compound; case; theory; remark; quadrupole coupling C_Q of ¹¹⁵In [MHz]
amorphous InGaZnO4 (cooled at 270 K/ps); In atom (bonded to 6 O at 2.13 to 2.36 Å), defect-free, quenched sample 7; HSE06 on r2SCAN geometries; "such values missed their lab check, which had only other elements; a learned potential made the glass"; -209